DFT results

Within B3LYP-D4/C-PCM, the aqueous Hf–O cleavage intermediate of Hf(OH)3-OHf(OH)3 (cluster model for HfO2) with H2PO4⁻ as the attacking species (3 further explicit waters, etchant at 1 mol/L, a path on which the metal first binds the new group; at this point: with the bond whole and a new group other than water on the metal) is found to have a hafnium–oxygen separation along the bond to the leaving group of 2.199 Å.

Within B3LYP-D4/C-PCM, the first intermediate in the aqueous cleavage of the Hf-O bond of Hf(OSiH3)2(OH)-OSiH3 (a cluster model of a silicate of Hf) by H3PO4 (3 further explicit waters, etchant at 1 mol/L, a path on which the metal first binds the new group; at this point: with the bond whole and a new group other than water on the metal) is found to have a hafnium–oxygen separation along the bond to the leaving group of 2.063 Å.